Simulation summary

[r²SCAN] Ca₃IrAl₃Si₂ in P-62m, no. 189 (remark: doubtful): density of states N(E) averaged over approximately EF ± 0.2 eV = 0.656 states/eV per atom
[SOGGA11] Na₂YBiSe₄ in P2/m, no. 10, at the lattice parameters of Na₂AcBiSe₄: lowest zone-center optical phonon frequency (negative if imaginary) = 53.64 cm^-1